With transition-state theory on r2SCAN+rVV10, we obtain for RuO4 adsorbed on surface-hydroxylated (-111)-oriented monoclinic HfO₂ carrying 2.3 terminally bound and 2.3 bridged OH per nm² (A = 1.31 nm² per cell) (remark: not checked against measurements) a Arrhenius activation energy of molecular desorption (250 °C) of 1.41 eV, a log10 of the prefactor of molecular desorption in s⁻¹ (250 °C) of 17.8, a log10 of the rate constant of molecular desorption in s⁻¹ (150 °C) of 0.9, a log10 of the rate constant of molecular desorption in s⁻¹ (250 °C) of 4.2, a log10 of the rate constant of molecular desorption in s⁻¹ (350 °C) of 6.3 and a log10 of the rate constant of molecular desorption in s⁻¹ (450 °C) of 7.9.